tetragonal Pb$_{4}$SSe$_{2}$Te [P4/mmm] was studied in SevenNet-0 (machine-learned potential), where its modulus of rigidity (Hill average) equals 18.08 GPa, its Hill Young's modulus E$_{H}$ equals 47.30 GPa, its elastic modulus C$_{11}$ equals 62.50 GPa, its elastic modulus C$_{12}$ equals 43.90 GPa, its elastic modulus C$_{13}$ equals 13.75 GPa and its elastic modulus C$_{33}$ equals 102.2 GPa.